Simulation summary

Crystal; Symmetry; Theory; Result
Pd3Zn3Al2; P-62m, no. 189; r²SCAN; worst-axis ρ_0λ 15.7 ×10⁻¹⁶ Ω m²
Zn2TiO4; C2/m, no. 12; r²SCAN; "mean net atomic charge of Zn from Bader analysis 1.32 e; mean net atomic charge of Ti from Bader analysis 2.37 e; mean net atomic charge of O from Bader analysis -1.25 e"